With HSE06, we obtain for the gold-antimony pair (Au_Si–Sb_Si) in diamond cubic Si (Fd3̄m) (charge -1, spin 1/2, about Cs symmetry, nucleus: Si with 4 Si at 2.32 to 2.36 Å, 3.84 Å from the atom with the most spin, mean of 2 alike) (remark: the isotropic part lacks core polarization) a ²⁹Si principal hyperfine coupling constant (smallest in magnitude) of -15.7 MHz, a ²⁹Si A-tensor principal component of second-largest magnitude of -15.9 MHz and a ²⁹Si principal hyperfine coupling constant of largest magnitude of -23.2 MHz.